Crystal	Space group	Theory	Result
MoTlCs2F6	Fm-3m	r2SCAN+U	bulk modulus 39 GPa
La4P2Se	R-3m	r2SCAN+rVV10	mean Bader basin volume (La) 28.8 Å³; mean Bader basin volume (P) 32.0 Å³; mean Bader basin volume (Se) 33.3 Å³